DD-PBE0 on HSE06 geometries run on m-hafnia, Zr incorporated on the Hf sublattice complexed with Nb incorporated on the Hf sublattice (Zr_Hf–Nb_Hf), charge -1, spin 1, about C1 symmetry, nucleus: Zr with 7 O at 1.99 to 2.28 Å, part of the defect, 3.92 Å from the atom with the most spin finished: net spin on the atom (in its Voronoi cell) = 0.021 electrons
r2SCAN on r2SCAN+rVV10 geometries run on bare α-Al2O3 (1-102) substrate, surface Al atom (bonded to 5 O, and to O of the adsorbate; 0.2 Å below the adsorbate-free surface's top heavy atom; Al-O 1.78 to 2.03 Å, Al-adsorbate O 1.81 Å) beside reacted acetylacetone (enol) (split into C5H7O2 (on Al) and H (on O)), coverage 0.82 per nm² (remark: other products may be lower) finished: Bader charge of Al (ground state) = 2.52 e, Bader charge of Al (with the core hole, counting its charge) = 2.99 e
HSE06 ΔSCF on r2SCAN+rVV10 geometries run on α-cristobalite SiO2(101) slab with single (Q3) silanols at a coverage of 4.9 nm⁻², surface O atom (bonded to H and Si, and to Fe of the adsorbate; level with the adsorbate-free surface's top heavy atom) beside the adsorbed product of the step O-Fe(C5H5)* + H2O → O-Fe(OH)* + CpH (earlier: FeCp2 binds at O-H and loses Cp as CpH), coverage 0.61 per nm² (remark: its lab check passed, but had no case like this; the product may have lower forms; less sure, as electrons probably drifted into a level that the hole pulls down) finished: core-level O 1s binding energy (from the vacuum level of the adsorbate-free surface, calibrated to one measured line) = 539.45 eV, core-level O 1s binding-energy shift (relative to the substrate's own line) = 1.49 eV
RPBE//r2SCAN+rVV10 run on β-Si3N4(10-10) slab capped with 4.5 NH2/nm² and 4.5 NH/nm², etch step (*N)SiF3 + HF(g) + HF(g) → *NH + HF(g) + SiF4(g) (HF breaking the last Si-N back bond, with a second HF as the proton's relay; once the site has reacted with 2 HF; the site also has a dative bond to *NH2), 1.32 nm² cell (remark: not checked against measurements) finished: reaction energy (from the separated reactants to the separated products) = -1.05 eV
PBE0-D3(BJ)/SMD//B3LYP-D4 run on reaction of the HF2⁻ anion with SiF3–OSiH3 (model compound for SiO2) that cleaves the Si–O linkage in water, no further explicit waters, etchant at 1 mol/L, associative path (remark: this method missed its lab check; no saddle was found, so a constrained structure stands in for it; with so few waters the separated reactants lie too high, so the etchant seems too reactive) finished: Gibbs energy of the first transition state relative to the separated reactants (Si-F forms, 25 °C) = 21.7 kJ/mol
r2SCAN run on amorphous Ga2O3, Ga atom (with a share of the trapped electrons; neighbours O at 1.89, 1.90 and 1.90 Å; nearest metal Ga at 2.45 Å; 1.54 Å from the defect) at an O vacancy holding one H (charge -1; as H on metal; the missing O was bonded to 3 Ga; nearest metals Ga at 1.5 Å, Ga at 1.7 Å, Ga at 2.0 Å, Ga at 3.1 Å and Ga at 3.3 Å) (remark: not checked against measurements; a learned potential made the glass; metals trap two of the electrons; without the cell's charged background, about 0.2 eV higher per unit of positive charge; with the core hole its sign may differ) finished: initial-state Ga 1s binding-energy shift (relative to its element's mean in the defect-free film) = -0.38 eV, initial-state Ga 1s binding-energy shift (relative to the same atom without the defect) = -0.07 eV
HSE06 run on substitutional fluorine impurity (F_O) in amorphous In-Ga-Zn-O of composition In:Ga:Zn = 2:1:2, at an O site originally bonded to Ga at 1.90 Å, In at 2.04 Å, In at 2.11 Å, Fermi level at the conduction band minimum, against ½F2 and ½O2 (remark: a learned potential made the glass; not checked against measurements; one site in one model) finished: formation energy (charge +1) = -1.52 eV
HSE06 run on m-zirconium dioxide, Ta incorporated on the Zr sublattice complexed with Mg incorporated on the Zr sublattice (Ta_Zr–Mg_Zr), charge 0, spin 1/2, about C1 symmetry, nucleus: O with 3 Zr at 2.06 to 2.22 Å, 2.64 Å from the atom with the most spin (remark: this charge is never the stable one) finished: principal ¹⁷O hyperfine value (smallest in size) = -3.62 MHz, principal ¹⁷O hyperfine value (middle in size) = -4.05 MHz, principal ¹⁷O hyperfine value (largest in size) = -35.8 MHz, core-polarization part of the isotropic ¹⁷O hyperfine coupling = 8.91 MHz
PBEsol ΔSCF on r2SCAN+rVV10 geometries run on clean In2O3(111) (bixbyite, space group Ia-3), surface In atom (bonded to 5 O, and to O of the adsorbate; 1.0 Å below the adsorbate-free surface's top heavy atom; one of 3 alike) beside reacted H2O2 (split into HO2 (on In) and H (on O)), coverage 0.56 per nm² (remark: other products may be lower) finished: core-level In 3d5/2 binding-energy shift (relative to the substrate's own line) = 0.20 eV